{"formula": "HCOOH(ads) → HCOO(ads) + H(ads) on Ru(0001) with 2.9 nm⁻² of preadsorbed trimethylenemethane", "case": "1.02 nm² cell, tmm: trimethylenemethane", "xc": "RPBE//rev-vdW-DF2", "remark": "the barrier may be too high, as the path starts above the reactants' lowest state; any barrier to entering the layer is left out", "energy of the transition state relative to the gas-phase reactant [eV]": 1.25}
{"formula": "reaction Rh(acac)(cod)* → Rh(cyclo[CH2CH2CHCHCH2CHCHCH])(acac)* + H* on Rh(211) precovered with 5.6 Al per nm²", "case": "1.78 nm² cell, acac: acetylacetonate, cod: 1,5-cyclooctadiene", "xc": "RPBE//rev-vdW-DF2", "energy of the transition state relative to the gas-phase reactant [eV]": 1.40}
{"formula": "reaction MoH2Cp2* → MoH2(cyclo[CCHCHCHCH])(Cp)* + H* on Mo(111)", "xc": "r²SCAN+rVV10//rev-vdW-DF2", "remark": "the same calculation in rev-vdW-DF2 missed its lab check; it probably has a faster way to split; only an estimate, as no saddle converged; further bonds break past the saddle", "energy of the transition state relative to the gas-phase reactant [eV]": -4.45}